Formula  Symmetry  System  Functional  Remark  Result
ZnAl2TeSe3  P1, #1  -  HSE06  -  high-frequency dielectric constant ε∞ 6.01; index of refraction 2.45; double refraction 0.021; reflectance in the transparent region below the gap 0.177; electronic polarisability 26.6 Å³ per formula unit
ScAl(BO3)2  R-3, #148  electrons in the conduction band  r²SCAN + spin-orbit coupling  -  thermopower at room temperature for a doping level of 1e+18 cm⁻³ -757 uV/K; thermopower at room temperature for a doping level of 1e+19 cm⁻³ -559 uV/K; thermopower at room temperature for a doping level of 1e+20 cm⁻³ -362 uV/K; thermopower at room temperature for a doping level of 1e+21 cm⁻³ -177 uV/K
tantalum triselenide (TaSe3)  P21/m, #11  -  r²SCAN+rVV10  may be too low, without LO-TO splitting  phonon cutoff frequency 267 1/cm
C10H10LiNO3  C2, #5  electrons in the conduction band  HSE06 + spin-orbit coupling  -  thermopower at 900 K for a doping level of 1e+18 cm⁻³ -767 uV/K; thermopower at 900 K for a doping level of 1e+19 cm⁻³ -568 uV/K; thermopower at 900 K for a doping level of 1e+20 cm⁻³ -369 uV/K; thermopower at 900 K for a doping level of 1e+21 cm⁻³ -162 uV/K